First-principles data

At the DD-PBE0 on HSE06 geometries level, a defect pair of a Mg substitutional on Si and a F substitutional on C in 4H-SiC (4H polytype, charge 0, spin 1/2, on the hexagonal site of C and the quasi-cubic site of Si, about C1 symmetry, nucleus: F with 2 Si at 1.80 to 2.03 Å and 1 Mg at 2.06 Å, part of the defect, 2.62 Å from the atom with the most spin) (remark: this charge is never the stable one) shows a ¹⁹F isotropic hyperfine interaction A_iso of 1294 MHz, an anisotropic ¹⁹F hyperfine constant b (A∥ = a + 2b) of 60.8 MHz and a spin density integrated over the atom's Voronoi cell of 0.110 electrons.
At the r2SCAN on HSE06 geometries level, a defect pair of a N substitutional on O and a Ge substitutional on La in hexagonal La2O3 (P-3m1, trigonal) (charge +1, spin 1/2, on the O site with 4 La at a mean 2.39 Å, about C1 symmetry, nucleus: La with 6 O at 2.33 to 2.64 Å and 1 N at 3.26 Å, 3.26 Å from the atom with the most spin) (remark: this charge is never the stable one; the isotropic part lacks core polarization) shows an A_iso(¹³⁹La) of -6.63 MHz and an anisotropic HF constant b of ¹³⁹La (defined by A∥ = a + 2b) of 0.76 MHz.